Computed values

We ran r2SCAN+rVV10 on triclinic B7 Br6 Cl8 Fe2 N7 Ni1 V4 [P1] and found that its formation energy from the elements is -1.32 eV atom⁻¹. When NiZnAsBr [P3m1] is calculated with r2SCAN+rVV10, the formation energy from the elements is -0.51 eV atom⁻¹. When monoclinic Ge1 Ta5 [P2_1] is calculated with r2SCAN meta-GGA, the formation energy from the elements is -0.16 eV atom⁻¹. We ran DFT (PBEsol) on rhombohedral Mg1 S3 V2 [R-3c] and found that its formation energy from the elements is -1.05 eV atom⁻¹. When trigonal As4 Sn2 Ti1 [P3m1] is calculated with r2SCAN+rVV10, the formation energy from the elements is -0.30 eV atom⁻¹. When KLaVWO6 [R-3] is calculated with HSE06 hybrid DFT, the formation energy from the elements is -2.64 eV atom⁻¹. We ran r2SCAN+rVV10 on orthorhombic Fe1 Li1 Se2 [Pna2_1] and found that its formation energy from the elements is -0.76 eV atom⁻¹. When Li2NiMo3N6 [P6322] is calculated with r2SCAN meta-GGA, the formation energy from the elements is -0.58 eV atom⁻¹. We ran r2SCANh on monoclinic Lu2 O9 Sm4 [C2/m] and found that its formation energy from the elements is -3.79 eV atom⁻¹. We ran r2SCAN+rVV10 on cubic LiAt (lithium astatide) [Fm-3m] and found that its formation energy from the elements is -1.15 eV atom⁻¹. When triclinic Al2 O7 V2 [P-1] is calculated with r2SCAN meta-GGA, the formation energy from the elements is -2.89 eV atom⁻¹. When orthorhombic P3 V2 [Cmcm] is calculated with r2SCAN+rVV10, the formation energy from the elements is -0.70 eV atom⁻¹. We ran r2SCAN+rVV10 on GeTeSe [P2/m] and found that its formation energy from the elements is -0.06 eV atom⁻¹. We ran r2SCAN meta-GGA on tetragonal Mn1 Mo3 [P4/nmm] and found that its formation energy from the elements is 0.05 eV atom⁻¹. When Zr5Al3C2 [Pmma] is calculated with r2SCAN meta-GGA, the formation energy from the elements is -0.71 eV atom⁻¹. We ran HSE06 hybrid DFT on tetragonal P4 Y5 [I4/m] and found that its formation energy from the elements is -1.64 eV atom⁻¹.